Crystal; System; Method; Si-C distance at the transition state (a bond that the reaction forms) [Å]; Scissile Si–O bond length in the transition structure [Å]
fluorine-covered α-cristobalite SiO2(101) at 4.9 F atoms/nm²; "etch step (*O)2SiF2 + CF3(g) → (*O)SiF2(CF3) + *O• (CF3• breaking the Si-O back bond, from the Si side; once the site has reacted with 1 HF), 1.63 nm² slab model"; r²SCAN+rVV10; 1.92; 2.07